Simulation summary

Q: What does r2SCAN give for V segregated at the Σ5 (210)[001] symmetric tilt grain boundary in fcc Cu (solute coverage of one atom per 0.86 nm²) (remark: this method missed its lab check)?
A: The segregation energy at the most stable site, relative to a substitutional site in bulk Cu (negative = favorable segregation) is -0.29 eV.

Task: estimate the r2SCAN result for F segregated to the coincidence interface between Cu(111) and C-terminated 3C-SiC(-1-1-1) (substitutional solute on the Cu sublattice at 1.5 Å from the interfacial plane, 0.72 nm² per solute, 13:9 supercell matching, rotation 13.9°, in-plane strain in SiC of -1.4% and -1.4%) (remark: not checked against measurements; an idealized interface, with no sites tried inside the SiC).
Answer: segregation energy ΔE_seg from a bulk Cu substitutional site (negative if bound) -0.24 eV

Task: estimate the r2SCAN result for V at the Cu(111)/Ru(0001) coincidence interface (substitutional solute on the most compressed Cu site, one solute atom per 0.72 nm² of interface, 13:12 surface-cell coincidence, in-plane rotation of 16.1°, in-plane strains of -2.7% and -2.7% in Ru) (remark: not checked against measurements; an idealized interface, with no sites tried inside the Ru).
Answer: segregation energy ΔE_seg from a bulk Cu substitutional site (negative if bound) 0.01 eV

Task: estimate the r2SCAN result for Ar at the Cu(111)/TiN(111) coincidence interface with N-terminated TiN (most compressed Cu site, solute density 1/0.66 nm⁻², coincidence cell 4:3, twist 30°, ε(TiN) = -2.4%, -2.4%) (remark: not checked against measurements; an idealized interface, with no sites tried inside the TiN).
Answer: segregation energy ΔE_seg from a bulk Cu substitutional site (negative if bound) -0.34 eV

Task: estimate the PBEsol result for V segregant at the Ta-terminated Cu(111)/WC-type TaN(0001) coincidence interface (area per solute 0.66 nm², supercell with 4:3 surface cells, rotation angle 30°, in-plane strains in TaN of -0.6% and -0.6%) (remark: not checked against measurements; an idealized interface, with no sites tried inside the TaN).
Answer: segregation energy at the most stable site, relative to a substitutional site in bulk Cu (negative = favorable segregation) -0.56 eV